Relaxed structures from a DFT study of Zr on Si's site near the interface of orthorhombic Hf0.5Zr0.5O2(100) on amorphous SiO2

They can include metastable forms and reference structures, such as a clean host or a free molecule. Learned potentials proposed many of the starting structures, and made any amorphous part.

A periodic cell (Hf50O348Si73Zr51, charge -1, net moment 1 μB), relaxed in HSE06:
522
Lattice="11.3553 11.343 0 -11.2586 11.343 0 0 0 25.8547" pbc="T T T"
O -1.61 7.98 0.033
O -1.56 19.328 0.041
O -0.096 10.244 0.064
O -0.041 21.584 0.062
O 2.889 5.988 0.163
O -6.338 7.64 0.242
O 4.962 7.638 0.247
O -4.485 12.405 0.156
O 6.795 12.402 0.185
O 2.94 17.343 0.159
O 0.356 6.779 0.326
O -4.027 8.844 0.26
O 7.274 8.841 0.26
O -1.925 13.245 0.31
O 9.366 13.224 0.281
O 0.412 18.132 0.326
O -8.841 10.922 0.389
O 2.458 10.916 0.383
O -6.344 15.478 0.404
O 4.953 15.476 0.412
Zr -2.189 4.123 0.964
Hf 1.099 4.969 0.966
Zr -8.842 13.172 0.969
Zr 2.461 13.172 0.972
Zr -2.131 15.475 0.976
Hf 1.158 16.327 0.98
Hf -7.731 9.297 1.074
Hf 3.567 9.294 1.079
Zr -0.006 8.586 1.22
Zr 0.044 19.933 1.229
Zr 4.655 5.832 1.311
Zr -4.462 10.694 1.279
Zr 6.84 10.684 1.294
Zr 4.701 17.179 1.311
Hf -3.075 7.394 1.415
Hf 10.513 11.943 1.446
Hf -5.333 14.126 1.365
Hf 5.963 14.124 1.375
Hf -3.028 18.742 1.419
Hf -0.789 11.94 1.453
O -0.394 3.708 1.848
O -2.509 10.745 1.753
O 8.796 10.746 1.754
O -7.005 12.959 1.778
O 4.292 12.958 1.79
O -4.71 6.2 1.877
O 1.867 8.453 1.896
O -0.336 15.065 1.861
O -4.664 17.549 1.882
O 1.922 19.806 1.892
O 2.02 3.408 2.437
O -5.98 10.09 2.4
O 5.322 10.088 2.413
O -3.564 14.672 2.439
O 7.738 14.668 2.437
O 0.934 1.093 2.465
O 0.986 12.43 2.467
O 2.068 14.744 2.454
O -2.415 5.609 2.591
O -1.396 7.925 2.575
O -2.368 16.959 2.599
O -1.352 19.277 2.581
O 3.206 5.587 2.664
O -7.144 7.914 2.664
O 4.157 7.919 2.677
O -0.274 10.226 2.704
O -4.773 12.367 2.735
O 3.239 16.928 2.652
O -0.227 21.578 2.701
O 6.524 12.366 2.753
O 0.711 6.148 2.94
O 0.754 17.509 2.937
O -3.813 8.692 2.961
O 7.488 8.701 2.964
O 3.02 10.742 3.032
O -8.284 10.751 3.033
O -5.962 15.394 2.995
O 5.339 15.398 3
O -1.512 1.628 3.105
O -1.457 12.975 3.109
Zr 0.26 2.851 3.626
Zr 2.428 7.323 3.632
Zr 4.647 11.85 3.628
Zr -6.657 11.859 3.618
Zr 0.307 14.192 3.631
Zr 2.477 18.678 3.628
Zr -4.244 5.118 3.662
Zr -2.035 9.69 3.739
Zr 9.274 9.7 3.742
Zr -4.197 16.464 3.666
Hf 3.434 4.081 4.025
Hf -0.995 6.296 4.03
Hf -5.649 8.595 3.969
Hf 5.656 8.592 3.98
Hf -10.042 10.889 3.995
Hf 1.265 10.877 3.996
Hf -3.304 13.159 4.026
Hf 8.003 13.156 4.032
Hf 3.478 15.423 4.023
Hf -0.949 17.652 4.033
O -0.961 4.243 4.521
O -5.468 6.539 4.472
O 5.843 6.539 4.484
O 1.273 8.795 4.515
O -3.189 11.109 4.528
O 8.106 11.106 4.532
O -7.743 13.341 4.453
O 3.567 13.336 4.468
O -0.903 15.596 4.526
O 1.311 20.147 4.504
O 0.519 1.292 5.037
O -6.232 10.35 5.02
O 5.073 10.345 5.035
O 0.57 12.623 5.031
O 2.767 5.82 5.13
O -1.724 8.092 5.062
O -3.95 14.908 5.06
O 7.35 14.903 5.059
O 2.809 17.162 5.116
O -1.679 19.446 5.066
O 1.686 3.56 5.218
O -2.826 5.824 5.22
O 1.739 14.894 5.233
O -2.777 17.174 5.226
O -7.349 8.083 5.259
O 3.965 8.077 5.285
O -0.574 10.37 5.279
O -5.05 12.641 5.325
O 6.25 12.636 5.344
O -0.53 21.73 5.28
O 0.201 6.535 5.718
O -4.323 8.83 5.658
O 6.979 8.83 5.67
O -8.826 11.099 5.713
O 2.491 11.091 5.717
O -2.071 13.374 5.747
O -6.562 15.613 5.708
O 4.742 15.612 5.708
O 0.247 17.887 5.715
O 9.231 13.372 5.753
Zr -2.193 4.081 6.307
Zr 4.575 6.342 6.304
Zr 0.092 8.624 6.284
Zr -4.449 10.897 6.29
Zr 6.86 10.891 6.299
Zr 2.364 13.142 6.29
Zr -8.945 13.16 6.294
Zr -2.146 15.43 6.304
Zr 4.623 17.693 6.285
Zr 0.135 19.991 6.284
Hf -3.176 7.431 6.591
Hf -7.657 9.69 6.612
Hf 3.653 9.677 6.633
Hf -0.888 11.975 6.611
Hf 10.429 11.986 6.634
Hf -3.132 18.78 6.603
Hf 1.38 5.136 6.674
Hf -5.4 14.222 6.669
Hf 5.905 14.224 6.666
Hf 1.415 16.486 6.659
O -4.882 6.256 7.103
O -4.832 17.602 7.123
O 1.981 19.899 7.121
O -0.358 4.004 7.164
O 1.929 8.567 7.156
O -2.622 10.842 7.173
O 8.69 10.84 7.171
O -7.11 13.078 7.153
O 4.185 13.094 7.191
O -0.305 15.336 7.162
O 0.84 1.159 7.613
O -1.402 7.956 7.642
O -5.896 10.234 7.631
O 0.883 12.476 7.591
O -1.356 19.318 7.639
O 3.148 5.685 7.714
O 5.412 10.24 7.658
O -3.626 14.785 7.711
O 7.67 14.789 7.714
O 3.195 17.012 7.688
O -2.539 5.704 7.83
O -0.266 10.22 7.83
O -2.482 17.044 7.834
O -0.193 21.585 7.842
O 2.009 3.41 7.899
O -7.035 7.988 7.858
O 4.271 7.99 7.895
O 2.038 14.745 7.934
O -4.733 12.511 7.965
O 6.569 12.511 7.979
O -3.776 8.578 8.311
O 7.529 8.58 8.327
O 0.813 17.637 8.331
O -1.545 1.764 8.412
O 0.768 6.269 8.358
O -8.237 10.816 8.361
O 3.074 10.832 8.374
O -1.474 13.111 8.398
O -6.015 15.316 8.409
O 5.287 15.318 8.409
Zr -4.37 5.233 8.901
Zr 2.521 7.412 8.919
Zr -2.073 9.736 8.884
Zr 9.243 9.759 8.883
Zr 0.236 14.227 8.942
Zr -4.327 16.57 8.915
Zr 2.549 18.798 8.876
Zr 0.192 2.903 8.954
Zr -6.531 11.998 8.963
Zr 4.8 11.984 8.968
Hf -1.094 6.407 9.186
Hf 1.228 10.818 9.151
Hf -10.057 10.877 9.213
Hf -1.044 17.776 9.168
Hf -5.597 8.715 9.266
Hf 5.714 8.7 9.309
Hf -3.314 13.27 9.332
Hf 3.472 15.393 9.347
Hf 3.422 4.005 9.407
Hf 7.984 13.284 9.351
O -5.614 6.614 9.672
O 5.712 6.611 9.715
O 1.237 8.769 9.669
O 1.285 20.146 9.665
O -1.075 4.351 9.79
O -0.907 15.715 9.79
O -7.758 13.319 9.9
O -2.978 11.287 9.955
O 8.29 11.285 9.957
O 3.586 13.321 9.982
O 0.598 1.256 10.134
O 0.693 12.558 10.102
O -1.689 8.16 10.231
O -6.109 10.471 10.207
O 2.779 17.187 10.25
O -1.646 19.518 10.221
O 2.753 5.838 10.341
O 5.157 10.467 10.251
O -2.921 6.008 10.386
O -0.571 10.368 10.364
O -3.905 15.057 10.388
O 7.308 15.069 10.399
O -2.828 17.33 10.381
O -0.536 21.736 10.36
O 1.506 3.634 10.523
O -7.412 8.209 10.529
O 3.928 8.182 10.588
O -5.046 12.79 10.609
O 6.232 12.799 10.63
O 1.668 14.897 10.626
O -4.276 8.978 10.917
O 7.025 8.974 10.944
O 0.002 6.542 11.019
O -6.538 15.645 11.045
O 0.048 17.903 11.002
O -2.199 2.228 11.141
O 2.289 10.855 11.121
O -2.059 13.567 11.105
O 4.695 15.661 11.053
O -8.954 10.88 11.161
Zr 4.506 17.766 11.434
Zr 0.166 20.023 11.44
Zr -2.314 4.31 11.473
Zr 4.473 6.365 11.513
Zr 0.141 8.647 11.453
Zr 2.231 12.914 11.506
Zr -2.16 15.649 11.47
Hf -1.262 11.763 11.646
Zr -9.106 13.042 11.593
Zr -4.572 10.985 11.658
Zr 6.747 10.977 11.68
Hf 10.037 11.783 11.655
Hf -3.073 7.595 11.824
Hf 1.294 16.64 11.848
Hf -3.014 18.917 11.819
Hf 1.236 5.27 11.919
O -4.932 6.437 12.142
Hf -5.203 14.424 12.102
Hf 5.936 14.397 12.109
O -4.829 17.7 12.163
O 1.848 8.21 12.276
Hf -7.988 9.489 12.287
Hf 3.364 9.505 12.276
O 1.843 19.553 12.283
O -0.558 4.062 12.525
O -0.36 15.356 12.496
O -2.84 11.11 12.556
O 8.457 11.128 12.582
O 0.331 12.846 12.604
O 0.14 1.504 12.657
O 3.07 17.186 12.836
O -1.423 8.218 12.886
O -0.332 10.354 12.932
O 3.537 12.402 12.946
O -1.375 19.561 12.872
O -0.287 21.684 12.924
O 3.044 5.677 13.001
O -2.566 5.858 12.981
O -6.263 10.543 13.002
O -2.398 17.203 12.954
O 5.148 10.411 13.075
O 6.137 12.623 13.144
O 1.707 3.365 13.171
O 4.657 7.687 13.223
O -6.697 7.801 13.163
O -5.073 12.632 13.151
O -7.675 12.789 13.175
O -3.56 15.139 13.175
O 7.465 15.204 13.219
O 1.95 14.648 13.275
Si 0.148 2.913 13.401
Si 0.342 14.234 13.406
O 7.304 8.3 13.516
O -4.04 8.364 13.505
Si 6.163 7.21 13.584
Si -5.21 7.305 13.55
O 4.589 14.798 13.592
O -6.17 15.094 13.654
O 0.768 5.977 13.778
Si 4.831 11.87 13.773
Si -6.418 11.967 13.802
O 0.858 17.216 13.769
Si -0.987 9.325 14.011
Si -0.938 20.657 14.006
Si -3.528 5.207 14.129
O -8.644 9.908 14.148
O 2.676 9.949 14.115
Si -3.317 16.501 14.109
Si 2.329 17.505 14.319
Zr 3.349 3.519 14.425
Si 2.214 6.183 14.433
Si 3.215 14.89 14.389
O -4.84 6.092 14.6
O -4.632 17.359 14.621
O 0.291 8.794 14.827
O 0.327 20.092 14.822
O -0.33 2.746 14.891
O -0.226 14.058 14.859
Si 1.865 9.031 15.146
O -2.119 9.635 15.129
O 9.187 9.63 15.119
O 2.542 7.569 15.164
O 2.943 16.271 15.176
O 2.568 18.833 15.183
Si 1.898 20.318 15.162
O -6.423 11.995 15.445
O 4.782 12.027 15.401
O -2.43 16.323 15.445
O -2.66 5.026 15.477
O 2.695 5.044 15.455
O 2.9 13.733 15.484
O -8.536 13.446 15.698
O 0.296 0.32 15.978
O 0.348 11.682 15.995
Si -0.279 1.805 16.198
Si -0.259 13.154 16.192
O -1.815 7.384 16.449
Si 4.134 13.185 16.365
Si -7.237 12.991 16.479
O 5.097 14.494 16.542
O -1.76 18.729 16.453
Si -2.104 8.974 16.623
O 9.526 12.948 16.619
O -1.819 12.97 16.563
O -6.392 14.443 16.551
Si -2.068 20.317 16.613
Si -1.939 5.797 16.715
O 1.792 9.646 16.665
Si -1.846 17.145 16.718
O 1.807 20.941 16.68
O -0.553 5.035 17.051
Si 0.532 10.535 17.145
O -0.453 16.438 17.145
Si 0.56 21.868 17.137
O -3.886 14.394 17.24
O 0.494 2.657 17.331
O 0.509 14.007 17.328
O -3.527 9.177 17.432
O 7.762 9.166 17.411
O -0.859 9.702 17.388
O 7.515 14.408 17.369
O -0.837 21.05 17.39
Si -5.333 14.921 17.697
Si -2.653 13.545 17.814
Si 6.056 14.929 17.765
O 3.704 12.747 17.873
Si 8.732 13.518 17.894
O -7.485 12.532 18.01
O -2.731 16.91 18.03
Si -0.267 3.841 18.121
O -2.725 5.598 18.096
O -5.26 16.5 18.076
O 6.102 16.508 18.15
Si -0.244 15.178 18.152
O -10.493 11.349 18.504
O 0.856 11.341 18.515
O -1.606 3.126 18.728
O -3.226 12.317 18.68
O 8.163 12.272 18.734
O -1.636 14.491 18.661
Si -4.246 8.939 18.897
Si 7.059 8.917 18.88
Si -4.014 17.14 18.939
Si -4.014 5.828 18.998
O -5.74 14.131 19.04
O 5.566 14.105 19.062
O 7.233 7.365 19.243
O -5.857 9.085 19.213
O 5.455 9.102 19.201
O 0.613 4.372 19.336
O -4.029 7.4 19.287
Si 4.268 13.192 19.344
Si -6.954 13.149 19.425
O 0.629 15.623 19.41
O 1.292 6.919 19.71
O 1.298 18.2 19.698
O 7.824 9.916 19.896
O -3.529 9.981 19.902
Si 0.293 10.958 19.979
Si -2.835 11.433 19.971
Si 8.511 11.368 20.019
O 0.626 20.689 20.009
Si 0.373 22.266 19.983
O 0.537 9.383 20.084
O -1.261 11.268 20.058
O 4.729 11.882 20.141
O 10.083 11.216 20.191
O -6.376 11.93 20.279
O -3.882 5.078 20.414
Si 1.14 5.451 20.376
O -8.225 8.666 20.42
O 3.075 8.759 20.429
O -7.969 13.949 20.419
O 3.313 13.995 20.396
O -3.874 16.379 20.353
Si 1.173 16.747 20.402
Si 1.543 8.257 20.589
Si -6.625 8.776 20.632
Si 4.682 8.823 20.623
Si 1.585 19.545 20.558
O 2.595 5.052 20.907
O 2.65 16.413 20.925
O -10.207 11.703 21.148
O 0.989 11.777 21.166
O -6.228 15.697 21.227
O 5.102 15.686 21.244
O -3.279 12.231 21.278
O 7.994 12.153 21.307
Si 3.528 3.874 21.439
O -6.092 7.432 21.364
O 5.181 7.472 21.363
Si 3.589 15.23 21.444
O 0.176 5.553 21.675
O 5.057 9.961 21.717
Si 4.71 11.526 21.724
Si -4.713 15.947 21.663
Si 6.616 15.947 21.693
O 0.219 16.861 21.706
O -6.287 9.902 21.75
Si -6.517 11.485 21.828
O 1.063 7.966 22.111
O 1.076 19.295 22.079
O -4.089 14.581 22.235
O 7.28 14.582 22.219
O -7.961 11.789 22.417
O 3.278 11.771 22.366
Si 7.267 12.993 22.439
Si -3.997 12.996 22.468
Si -9.545 11.961 22.583
Si 1.708 11.989 22.581
O 5.759 12.431 22.553
O -5.438 12.303 22.707
O -4.8 5.747 22.841
Si 0.459 6.643 22.847
O -4.751 17.115 22.788
Si 0.496 17.982 22.849
Si -5.822 7.006 22.907
Si 5.473 7.019 22.894
O 3.322 3.652 23.033
O 3.376 14.994 23.036
O 1.372 2.091 23.163
O 1.405 13.461 23.181
O 4.111 6.662 23.667
O -0.895 6.779 23.707
O -10.048 10.888 23.697
O 1.225 10.906 23.694
O 4.158 18.015 23.665
O -0.853 18.125 23.714
O -5.11 8.197 23.765
O 6.183 8.203 23.764
O -3.088 12.805 23.795
O 8.112 12.75 23.799
O 1.632 6.23 23.858
O 1.68 17.594 23.855
Si 2.472 2.828 24.145
Si 2.524 14.18 24.154
Si 2.849 6.936 24.68
Si 2.899 18.292 24.677
O -7.969 13.072 24.979
O 3.332 13.068 24.979
O 2.694 8.462 25.177
O 2.751 19.818 25.174
Si -1.105 6.443 25.295
Si -5.407 8.666 25.266
Si 5.891 8.666 25.268
Si -10.15 11.08 25.284
Si 1.148 11.084 25.283
Si 7.979 13.245 25.304
Si -3.293 13.262 25.305
Si -1.053 17.792 25.303
O 1.849 3.567 25.499
O -0.619 4.8 25.546
O 1.909 14.917 25.515
O -6.076 10.093 25.639
O -0.562 16.152 25.558
O 5.222 10.09 25.651
O 7.495 14.745 25.664
O -3.797 14.755 25.668
O 0.596 1.201 25.796
O -2.655 5.896 25.836
O 0.642 12.548 25.802
O -2.602 17.244 25.844
